Crystal; Symmetry; Method; Remark; Result
CdPb₃Se₆Sn₂; Cmmm; PBEsol; doubtful; D(E) averaged from about 0.4 eV below to about 0.4 eV above E_F 0.082 states/eV per atom
AgH₃NbO; P1̄; r²SCAN; -; D(E) averaged from about 0.4 eV below to about 0.4 eV above E_F 0.241 states/eV per atom
BiLuPt; P4₂/mmc; PBE; -; D(E) averaged from about 0.4 eV below to about 0.4 eV above E_F 0.472 states/eV per atom
Ba₃O₇OsZr; I4mm; optB88-vdW; -; "D(E) averaged from about 0.4 eV below to about 0.4 eV above E_F 0.293 states/eV per atom; largest single-site spin moment (m_max) 0.047 Bohr magnetons"